Computed values

interstitial O near the interface of SiO2 on Si(110), 3.2 Å into the amorphous SiO2 from interface 1, bonded to 2 Si at charge 0, bonded to 1 H + 1 Si at charge -2
functional: HSE06
remark: one site in one model; one charge is only metastable; its rebonding leaves an atom further out short of a bond; the defect moves or rebonds away from this site; not converged with the cell's size; this method missed its lab check
thermodynamic charge-state transition energy (0/-2) from the top of the silicon valence band: 1.53 eV
Ec − E(0/-2), Si: -0.40 eV
trap energy ET − EV for the 0/-2 transition, with respect to the a-SiO2 valence band: 5.07 eV
CTL (0/-2) depth below the a-SiO2 CBM: 2.41 eV
thermodynamic charge-state transition energy (-1/-2) from the top of the silicon valence band: 1.25 eV
Ec − E(-1/-2), Si: -0.12 eV

amorphous Ga-Zn-O with Ga:Zn = 5:1, Zn atom (bonded to 4 O; 3.02 Å from the defect) at interstitial H (charge -1; as a hydroxyl; nearest metals Ga at 2.4 Å, Ga at 2.5 Å, Ga at 2.5 Å, Ga at 2.7 Å and Ga at 2.9 Å)
functional: HSE06 on r2SCAN geometries
remark: such values missed their lab check; a learned potential made the glass; metals trap two of the electrons; includes a lasting rearrangement of the glass
nuclear quadrupole coupling constant C_Q of ⁶⁷Zn: -14.3 MHz

monoclinic HfO2 (space group P21/c), Ba on Hf's site next to a vacancy of O, on the O site with 3 Hf neighbours at a mean 2.08 Å, net spin 0 μB at charge -2 and 1 μB at charge -3
functional: HISS + one-dimensional multiphonon theory with HSE06 coupling
remark: such values missed their lab check badly, and real capture can be far faster
electron-capture cross section of the -2 charge state at 300 K, direct multiphonon process: 6.4e-20 cm²

W(110) at a terrace loading of 0.9 F/nm², etch step *WOF + *F → WOF2(g) (the W is an adatom, and takes F from the terrace), in-plane supercell area: 1.13 nm2
functional: transition-state theory on r2SCAN+rVV10
remark: not checked against measurements; a higher saddle may lie on the way; the products lie above the transition state
log10 of the rate constant of the barrier-crossing step at 25 °C, with k in s⁻¹: 3.1
log10 of the rate constant of the barrier-crossing step at 250 °C, with k in s⁻¹: 7.3
log10 of the rate constant of the barrier-crossing step at 600 °C, with k in s⁻¹: 9.5

clean Ir(111) surface, surface Ir atom (bonded to 9 Ir, and to C and Co of the adsorbate; 0.2 Å above the adsorbate-free surface's top heavy atom) beside reacted Co(CO)3(NO) (split into C2CoNO3 (on Ir) and CO (on Ir)), surface coverage 0.98 nm⁻²
functional: r2SCAN on r2SCAN+rVV10 geometries
remark: other products may be lower
ground-state Bader charge of Ir: 0.01 e
net Bader charge of the core-ionized iridium atom, core-hole charge included: -0.14 e

amorphous Y2Si2O7 with one added Ni atom, q = +2, average of the lowest-energy sites of the cells
functional: r2SCAN
remark: a learned potential made the glass
net atomic charge of Ni from Bader analysis: 1.26 e
total magnetic moment: 2 Bohr magnetons

SnF4(001), reaction SnH2* + 2 F* → Sn vacancy + SnH2F2(g) at a top Sn atom (originally bonded to 6 F), in-plane supercell area: 1.65 nm2
functional: ωB97M-V//r2SCAN+rVV10
remark: not checked against measurements; a state may be metastable
energy change on desorption of the etch product: 4.19 eV

H/Mo(110) at a coverage of 7.2 atoms/nm², recoil ejection of Mo from the surface, outward kick perpendicular to the surface on the Mo atom (10 Mo-Mo plus 2 Mo-H surface bonds, 1.11 Å below the top atom), 0.84 nm² supercell at 0 K, one trajectory after 8.211 eV recoil
functional: r2SCAN molecular dynamics
normal kinetic energy of the Mo atom at 139.39 fs: 0.87 eV
normal kinetic energy of the Mo atom at 178.99 fs: 0.58 eV

4H-SiC, oxygen–sulfur complex (O_C–S_C), 4H polytype, charge +1, spin 1/2, on the hexagonal site of C and the hexagonal site of C, about C1 symmetry, nucleus: Si with 1 O at 1.81 Å and 3 C at 1.84 to 1.87 Å, with the most spin
functional: HSE06
remark: probably depends on the cell's size; sensitive to the k-mesh
Voronoi spin population of the atom: 0.107 electrons
Ns↑ − Ns↓ in the atom's PAW sphere: 0.003 electrons
p-orbital spin population in the atom's PAW sphere: 0.034 electrons
integrated d spin density inside the atomic PAW sphere: 0.008 electrons

gaseous Mn(OH)(hfac), name: (hexafluoroacetylacetonato)(hydroxo)manganese
functional: B2GP-PLYP-D3(BJ)//ωB97X-D3(BJ)
remark: not checked against measurements; spin-contaminated; an electronic state is unsure
vertical ionization energy: 10.31 eV

Si(110):H with a single H on every topmost Si atom, surface Si atom (bonded to H and 2 Si, and to O of the adsorbate; 0.2 Å above the adsorbate-free surface's top heavy atom; one of 2 alike) beside reacted N2O (split into N2 (with no bond to the surface) and O (on Si)), surface coverage 0.80 nm⁻²
functional: r2SCAN ΔSCF on r2SCAN+rVV10 geometries
remark: other products may be lower
Si 2p3/2 binding energy (referenced to the vacuum level of the adsorbate-free surface, calibrated to one measured line): 104.92 eV
Si 2p3/2 core-level shift with respect to the substrate line: 1.03 eV
initial-state contribution to the Si 2p3/2 core-level shift relative to the substrate peak: 0.36 eV
final-state (screening) contribution to the Si 2p3/2 binding energy shift from the substrate line: 0.67 eV

the reaction AlH3(N(CH3)3)* → AlH3* + N(CH3)3* on Rh(111) precovered with 1.3 hfac per nm², 1.57 nm² cell, hfac: hexafluoroacetylacetonate
functional: RPBE//rev-vdW-DF2
remark: the clean surface was searched harder than the layer; only an estimate, as no saddle converged; the clean surface's value is doubtful; the clean surface's cell may differ in width
ΔEa,app (covered − clean), with gas-phase reference states: 0.82 eV

hydroxylated monoclinic ZrO2(-111), with 4.5 bridging OH per nm², C atom (in C12H10Co2O6; bonded to 3 C and Co) of reacted dicobalt hexacarbonyl tert-butylacetylene (rearranged), coverage 0.75 per nm²
functional: HSE06 ΔSCF on r2SCAN+rVV10 geometries
remark: not checked against measurements; other products may be lower
core-level C 1s binding-energy shift (relative to C bonded to 2 C and 2 Co in gaseous CCTBA): -0.47 eV

an O vacancy with added F near the interface of amorphous ZrO2 on amorphous Al2O3, 0.6 Å into the amorphous ZrO2 from interface 1
functional: HISS
remark: one site in one model; shallow levels aren't counted
charge state stable throughout the band gap of amorphous ZrO2: 1 e

amorphous In-Ga-Zn oxide (In:Ga:Zn = 1:1:2), O atom (neighbours Ga at 1.94 Å (which has 4 O), In at 2.10 Å (5 O), In at 2.16 Å (6 O); 1.68 Å from the defect) at an O vacancy (charge +2; the missing O was bonded to 4 In; nearest metals In at 2.3 Å, In at 2.4 Å, In at 2.4 Å, Zn at 2.8 Å and In at 3.3 Å)
functional: LAK ΔSCF on r2SCAN geometries
remark: not checked against measurements; a learned potential made the glass; includes a lasting rearrangement of the glass; without the cell's charged background, about 0.2 eV higher per unit of positive charge
O 1s XPS binding energy shift vs. the mean over O atoms in the defect-free film: 0.00 eV

antipolar orthorhombic (Pbca) ZrO2 co-doped with 3.12 cat.% Si and 3.12 cat.% Sn, zero pressure, one Zr30SiSnO64 SQS
functional: HSE06 on r2SCAN+rVV10 geometries
remark: not checked against measurements
highest occupied level relative to that of the polar Pca2_1 phase, aligned at the anions: 0.09 eV
E_CBM − E_CBM(polar Pca21 phase), aligned at the anions: -0.19 eV

amorphous In-Ga-Zn-O (In:Ga:Zn = 4:1:1), O atom (bonded to 2 In and 1 Zn; to 3 In and 1 Zn without the defect; 1.43 Å from the defect) at interstitial H (charge -1; as a hydroxyl; nearest metals Zn at 2.5 Å, In at 2.5 Å, In at 2.7 Å, In at 2.8 Å and In at 3.0 Å)
functional: r2SCAN
remark: not checked against measurements; a learned potential made the glass; metals trap two of the electrons, and in HSE06 such forms are almost never as stable as charge +1; includes a lasting rearrangement of the glass; without the cell's charged background, about 0.2 eV higher per unit of positive charge; with the core hole its sign may differ
ΔEB(O 1s, initial state) with respect to the pristine-film O average: -0.21 eV
O 1s binding energy shift without final-state effects, relative to the same atom in the absence of the defect: -0.28 eV

aqueous cleavage of the Si-N bond of Si(OSiH3)(NH2)2-NHSiH3 (a cluster model of silicon oxynitride) by HO2⁻ (keeping its O-O bond), 3 additional explicit water molecules, 1 M etchant, associative mechanism
functional: ωB97M-V/C-PCM//B3LYP-D4
remark: this method missed its lab check
relative Gibbs energy of the pre-reactive complex (25 °C, separated reactants as zero): 18.3 kJ/mol
G_rel of the 1st TS (forming Si–O bond, 25 °C, zero at separated reactants): 37.7 kJ/mol
relative Gibbs energy of intermediate 1 (adduct, 25 °C, separated reactants = 0): 7.7 kJ/mol
G(INT2, adduct) − G(separated reactants) at 25 °C: 49.6 kJ/mol
free energy of the third transition state (Si-N bond breaking) with respect to the isolated reactants at 25 °C: 49.7 kJ/mol
Gibbs energy ΔG of the post-reactive complex relative to the reactants at infinite separation (25 °C): -3.5 kJ/mol

NiSi (space group Pnma), bromine interstitial migration, kick-out configuration with Br in place of Si at the energy minimum, transport along the fastest axis [010]
functional: PBEsol + harmonic transition-state theory on rescaled r2SCAN geometries and vibrations
remark: not checked against measurements; the small cell strains the interstitial, raising its energy; the small cell strains the saddle, raising its energy; one saddle of the network is mostly a move of host atoms, with an assumed prefactor; most of the impurity would be trapped at vacancies, so a measured diffusivity would be lower; reaching this path from the most stable site may cost more
log10 diffusivity (m²/s, T = 100 °C): -34.7
log10 diffusivity (m²/s, T = 400 °C): -22.3
log10 diffusivity (m²/s, T = 800 °C): -16.5
diffusion Ea (local Arrhenius slope, 400 °C): 2.07 eV
base-10 logarithm of the Arrhenius prefactor for diffusion in m²/s at 400 °C: -6.8

Si vacancy near the Si4O5N2/Si(001) interface, 3.3 Å into the Si from interface 2, Si coordination 4
functional: TASK
remark: one site in one model; a metastable level in HSE06; includes a wider rearrangement of the stack; the carrier is trapped on other atoms nearby; its rebonding leaves an atom further out short of a bond; not converged with the cell's size; a broken-symmetry spin state; the same calculation in HSE06 missed its lab check
thermodynamic charge-state transition energy (-1/-2) from the top of the silicon valence band: 0.90 eV

a-SiO2 (1 OH per 6 Si, Si36O75H6 supercell), reaction Si-OH + H2S → Si-SH + H2O of one molecule with one Si-OH bond, for cleavage of one typical Si–O bond of length 1.61 Å, Si center bound to 4 O, departing O bound to 1 H and 1 Si, Si–O–H angle 120°
functional: r2SCAN+rVV10
remark: the glass is a bond-switching model
zero-point vibrational energy correction for the pre-reactive complex with respect to the separated molecule and glass: 0.07 eV
ZPE(TS) − ZPE(free gas) − ZPE(empty glass): 0.01 eV
zero-point energy correction to the energy of reaction (from the gas-phase molecule and the empty glass, with the by-product released as free gas): 0.05 eV

NH2/NH-terminated β-Si3N4(0001) (6.0 and 6.0 nm⁻², respectively), reaction N-AlEt2* + NH3 + NH3 → N-AlEt(NH2)* + C2H6 + NH3 (co-reactant's ligand exchange; following N-H* + AlEt3 → N-AlEt2* + C2H6; the grafted Al is bonded to one N and two NH2 of the surface), computational cell spanning 1.50 nm^2
functional: r2SCAN+rVV10
slab HOMO energy vs. vacuum before reaction: -4.68 eV
position of the initial slab's lowest empty electronic state relative to E_vac: -0.77 eV
out-of-plane dipole moment change per cell from the starting surface to the transition state (outward positive): 0.33 e Å

reaction SiHCl3* → SiCl3* + H* on Si-terminated MnP-type RhSi(011) (axes b < a < c) precovered with 3.8 PF3 per nm², periodic surface cell of 1.58 square nanometres
functional: RPBE//rev-vdW-DF2
remark: the reactant is unbound in this method, so this means little
reaction barrier measured from the adsorbed reactant: 1.14 eV

Se on S's site beside a vacancy of S across the layer in free-standing monolayer 2H-MoS2
functional: r2SCAN+rVV10
equilibrium charge state at midgap: 0.00 e